Calculated properties

r2SCAN+rVV10 predicts that IrV2O7 (space group Pnna) has a largest atomic moment of 0.27 μB, a magnetisation of 0.00 T and a lead of parallel spins over the best other order of -14 meV per magnetic atom.